| formula | symmetry | theory | remark | result |
|---|---|---|---|---|
| Sr₄ZnFe₃O₁₂ | Im3̄m, No. 229 | r2SCAN+U | - | Zn magnetic moment -0.06 μB; Fe magnetic moment 3.13 μB |
| YB2C | Pbam | r²SCAN | metallic, and in good metals electrons carry most of the heat | Pugh's ratio B/G 1.25; v_l 8.99 km s⁻¹; transverse sound velocity 5.59 km s⁻¹; mean sound velocity v_m 6.16 km s⁻¹; Θ_D 831 K; minimum lattice thermal conductivity κ_min 2.3 W/m-K |
| AlTeI | C2/m, No. 12 | r2SCAN+rVV10 shifted to the HSE06 gap | - | long-wavelength refractive index 2.31; ε_∞ 5.34; real part of the complex refractive index at 589 nm 2.45; long-wavelength refractive-index anisotropy 0.108; optical anisotropy Δn (589 nm) 0.133; direct absorption onset at α = 1 μm⁻¹ 2.78 eV |
| CuFeTeO₆ | P4₂nm, No. 102 | HSE06 | - | largest magnitude of the magnetisation integrated over one Fe-centred atomic sphere 4.01 μB; largest magnitude of the magnetisation integrated over one Cu-centred atomic sphere 1.11 μB |
| Pd₃Pt₃Ag₂ | C2/m, No. 12 | r²SCAN | - | volume per atom 15.6 Å3/atom |
| Sc₆MnAs₂ | P6̄2m, No. 189 | r²SCAN | - | K_0 75 GPa |
| Ba₃Ge₂Si₂ | C2/m, No. 12 | r²SCAN | - | volume per atom 30.7 Å3/atom |
| Rb₈H₃Cl₄F | R3̄m, No. 166 | HSE06 | - | calculated energy band gap 4.79 eV |
| Sr2Pd3Bi2 | C2/m | r2SCAN+rVV10 | - | single-crystal elastic constant C11 93.5 GPa; single-crystal elastic constant C12 63.0 GPa; single-crystal elastic constant C13 37.5 GPa; single-crystal elastic constant C22 96.5 GPa; single-crystal elastic constant C23 48.0 GPa; single-crystal elastic constant C33 116 GPa |
| Zr₂ON₂ | P1, No. 1 | HSE06 | - | calculated direct band gap 2.95 eV; calculated band gap with SOC 2.87 eV |
| TlGeVI₆ | P312, No. 149 | r2SCAN+U+rVV10 | - | nearest-neighbour bond length d(V–I) 2.82 angstrom; nearest-neighbour bond length d(Ge–I) 2.89 angstrom; nearest-neighbour bond length d(Tl–I) 3.38 angstrom |
| Tl₂AgPaS₄ | P2/m, No. 10 | HSE06 | - | calculated energy band gap 1.41 eV |
| SbPoCl | P3m1 | r2SCAN+rVV10 shifted to the HSE06 gap | - | calculated blueshift of the absorption onset from the bandgap 0.51 eV; direct absorption onset at α = 10 μm⁻¹ 1.94 eV; 589 nm absorption coefficient due to k-conserving transitions 15 per μm; ideal solar cell efficiency for a 0.5 μm thick absorber with direct absorption only 20.7 % |
| V₂Co₃B₂ | Cmmm, No. 65 | r²SCAN | - | density of states at the Fermi level 0.55 per eV per atom |
| Sc5MgRh4 | P4/mmm | r²SCAN | - | hyperbolic bandwidth 0.00 eV; avg. Im ε_inter for λ from 800 to 2500 nm 41 |
| CdSbCl | Ima2 | r2SCAN+rVV10 shifted to the HSE06 gap | - | long-wavelength refractive index 2.83; ε_∞ 8.01; real part of the complex refractive index at 589 nm 3.09; long-wavelength refractive-index anisotropy 0.270; optical anisotropy Δn (589 nm) 0.678; direct absorption onset at α = 1 μm⁻¹ 0.85 eV |